crystal & space group & method & result \\
\hline
hexagonal GaPdO$_{2}$ & #194 & DFT-r2SCAN & bulk modulus 190 GPa \\
tetragonal InZr & #141 & DFT-r2SCAN & resistivity times mean free path along worst axis 35.7 ×10⁻¹⁶ Ω m² \\